When CaCuBr$_6$ (R-3) is calculated with r2SCAN meta-GGA, the density of states within about 0.2 eV of the Fermi level is 1.064 states/eV per atom.